At the LDA level, InAsSb2Se2Te4 (Pm) shows a calculated band-gap energy of 0.00 eV.

At the HSE06 level, FeRh<sub>2</sub>In (P4/mmm) (at a pressure of 9 GPa) (remark: without LO-TO splitting) shows a highest Γ-point phonon frequency of 277 cm⁻¹.

According to HSE06, Ti<sub>2</sub>AuAg<sub>3</sub> (P4mm) has a net magnetic moment μ of 0.29 μB per atom.

At the mBJ level, Pb<sub>2</sub>HfZrO<sub>6</sub> (Imm2) shows an effective mass of electrons of 0.46 m_e.

According to PET-MAD-S 1.6+D3(BJ) (machine-learned potential), LiInS2 (P-4m2) has a VRH shear modulus G of 18.44 GPa, an E<sub>VRH</sub> of 48.66 GPa, a second-order elastic constant C<sub>11</sub> of 89.47 GPa, a second-order elastic constant C<sub>12</sub> of 18.98 GPa, a second-order elastic constant C<sub>13</sub> of 34.97 GPa and a second-order elastic constant C<sub>33</sub> of 52.88 GPa.

According to r²SCAN+D3(BJ)-ATM, Sr<sub>3</sub>Al<sub>2</sub>P<sub>4</sub> (C2/c) (remark: doubtful: it includes the strain energy of another functional's geometry) has a formation energy of -1.20 eV per atom.

According to PBEsol, spinel ZnGa2O4 (Fd-3m) has a formation energy of -1.89 eV per atom.

At the PBEsol level, IrSb2 (Fm-3m) shows an average DOS within approximately ±0.2 eV of the Fermi level of 0.478 states/eV per atom, a mean Fermi speed of 7.032 10⁵ m/s, a free-carrier plasma energy averaged over all directions of 5.668 eV and a product of resistivity and electron mean free path, averaged over directions of 12.28 10⁻¹⁶ Ω m².

At the SCAN0 level, ordered Sn<sub>0.75</sub>Ge<sub>0.25</sub>O (R3) shows a calculated band-gap energy of 3.50 eV.

At the PBEsol level, Al<sub>6</sub>PAs<sub>3</sub>Sb<sub>2</sub> (P3m1) shows an average volume per atom of 24.4 Å³/atom.

At the HSE06 level, In<sub>4</sub>AlAs<sub>4</sub>Sb (R3m) ([1-100]–[11-20] shear strain: +0.75%) shows a calculated band-gap energy of 0.50 eV.

According to PET-OMAD-S (machine-learned potential), BaCu<sub>4</sub>As<sub>2</sub> (Cmmm) (+2.4% isotropic strain within the (100) plane) has a lowest zone-centre optic mode frequency (negative when imaginary) of 11.35 cm⁻¹.